Calculated properties

gaseous ZnMe2(NMe3), name: dimethyl(trimethylamine)zinc | G0W0@ωB97X-D3(BJ)//ωB97X-D3(BJ) (remark: not checked against measurements) | binding energy of occupied level 8, counted from the highest, with levels of like energy grouped 13.6 eV | binding energy of occupied level 9, counted from the highest, with levels of like energy grouped 13.9 eV | binding energy of occupied level 10, counted from the highest, with levels of like energy grouped 14.6 eV | binding energy of occupied level 11, counted from the highest, with levels of like energy grouped 15.4 eV | binding energy of occupied level 12, counted from the highest, with levels of like energy grouped 16.6 eV | binding energy of occupied level 13, counted from the highest, with levels of like energy grouped 17.0 eV
gaseous ZnMe(NHMe), name: methyl(methylamido)zinc | G0W0@ωB97X-D3(BJ)//ωB97X-D3(BJ) (remark: not checked against measurements) | binding energy of occupied level 8, counted from the highest, with levels of like energy grouped 16.7 eV | binding energy of occupied level 9, counted from the highest, with levels of like energy grouped 17.0 eV | binding energy of occupied level 10, counted from the highest, with levels of like energy grouped 21.2 eV | binding energy of occupied level 11, counted from the highest, with levels of like energy grouped 21.9 eV | binding energy of occupied level 12, counted from the highest, with levels of like energy grouped 26.3 eV
gaseous ZnMe(NSi2H6), name: (disilylamido)(methyl)zinc | G0W0@ωB97X-D3(BJ)//ωB97X-D3(BJ) (remark: not checked against measurements) | binding energy of occupied level 8, counted from the highest, with levels of like energy grouped 13.8 eV | binding energy of occupied level 9, counted from the highest, with levels of like energy grouped 14.0 eV | binding energy of occupied level 10, counted from the highest, with levels of like energy grouped 16.4 eV | binding energy of occupied level 11, counted from the highest, with levels of like energy grouped 17.2 eV | binding energy of occupied level 12, counted from the highest, with levels of like energy grouped 17.3 eV | binding energy of occupied level 13, counted from the highest, with levels of like energy grouped 17.6 eV
gaseous MgEtCl, name: chloro(ethyl)magnesium | G0W0@ωB97X-D3(BJ)//ωB97X-D3(BJ) (remark: not checked against measurements) | binding energy of occupied level 8, counted from the highest, with levels of like energy grouped 19.9 eV | binding energy of occupied level 9, counted from the highest, with levels of like energy grouped 23.7 eV | binding energy of occupied level 10, counted from the highest, with levels of like energy grouped 23.8 eV
gaseous Zn(NCO)2, name: bis(isocyanato)zinc | G0W0@ωB97X-D3(BJ)//ωB97X-D3(BJ) (remark: not checked against measurements) | binding energy of occupied level 8, counted from the highest, with levels of like energy grouped 17.4 eV | binding energy of occupied level 9, counted from the highest, with levels of like energy grouped 17.7 eV | binding energy of occupied level 10, counted from the highest, with levels of like energy grouped 19.0 eV | binding energy of occupied level 11, counted from the highest, with levels of like energy grouped 20.5 eV | binding energy of occupied level 12, counted from the highest, with levels of like energy grouped 28.8 eV | binding energy of occupied level 13, counted from the highest, with levels of like energy grouped 33.7 eV
gaseous Al(OiPr), name: isopropoxoaluminium | G0W0@ωB97X-D3(BJ)//ωB97X-D3(BJ) (remark: not checked against measurements) | binding energy of occupied level 8, counted from the highest, with levels of like energy grouped 16.8 eV | binding energy of occupied level 9, counted from the highest, with levels of like energy grouped 19.7 eV | binding energy of occupied level 10, counted from the highest, with levels of like energy grouped 22.6 eV | binding energy of occupied level 11, counted from the highest, with levels of like energy grouped 24.6 eV | binding energy of occupied level 12, counted from the highest, with levels of like energy grouped 30.3 eV
gaseous Ga(iPr)3, name: triisopropylgallium | G0W0@ωB97X-D3(BJ)//ωB97X-D3(BJ) (remark: not checked against measurements) | binding energy of occupied level 8, counted from the highest, with levels of like energy grouped 15.5 eV | binding energy of occupied level 9, counted from the highest, with levels of like energy grouped 18.8 eV | binding energy of occupied level 10, counted from the highest, with levels of like energy grouped 22.1 eV | binding energy of occupied level 11, counted from the highest, with levels of like energy grouped 24.4 eV | binding energy of occupied level 12, counted from the highest, with levels of like energy grouped 24.9 eV | binding energy of occupied level 13, counted from the highest, with levels of like energy grouped 25.0 eV
gaseous ZnMe(NC4H8), name: methyl(pyrrolidino)zinc | G0W0@ωB97X-D3(BJ)//ωB97X-D3(BJ) (remark: not checked against measurements) | binding energy of occupied level 8, counted from the highest, with levels of like energy grouped 13.6 eV | binding energy of occupied level 9, counted from the highest, with levels of like energy grouped 13.6 eV | binding energy of occupied level 10, counted from the highest, with levels of like energy grouped 13.7 eV | binding energy of occupied level 11, counted from the highest, with levels of like energy grouped 14.5 eV | binding energy of occupied level 12, counted from the highest, with levels of like energy grouped 15.3 eV | binding energy of occupied level 13, counted from the highest, with levels of like energy grouped 16.1 eV